Computed values

PBEsol run on monoclinic SnSrO₂ (P2₁/c) finished: theoretical density = 5.847 g cm⁻³, mean NN distance = 2.210 Å, lattice parameter along the a axis = 5.074 Å, lattice parameter b = 10.39 Å, lattice constant c = 5.140 Å, lattice angle β of the conventional cell = 92.60 deg
r2SCAN run on rhombohedral W₃Ta (R3̄m) (remark: doubtful: it includes the strain energy of another functional's geometry) finished: formation energy per atom = -0.07 eV per atom
r2SCAN run on LaC₂ (lanthanum dicarbide), (110)-cut slab, about 14 Å thick, with Sr for the outermost La finished: workfunction = 2.31 eV
LDA (VWN) run on L10 NiPt (P4/mmm) finished: net magnetization = 0.49 μB/atom; vs expt.: NiPt (disordered, Fm-3m): saturation moment per atom = 0.25 μB (disordered, vibrating sample magnetometer)
optB88-vdW run on cubic TlLi₃Te₃ (Pm3̄m) finished: DOS within ~0.4 eV of EF = 0.398 states/eV per atom
PBE run on AgReO4 (I41/a), (001) surface, 11.6 Å film finished: computed bandgap = 2.45 eV
PBE run on monoclinic MgGeO₃ (magnesium metagermanate) (C2/m), (001) face, 22.9 Å film finished: electron affinity = 4.81 eV
PBEsol run on trigonal NbSi₃C₄ (P3m1) finished: elastic modulus C33 = 485.4 GPa, elastic modulus C44 = 50.23 GPa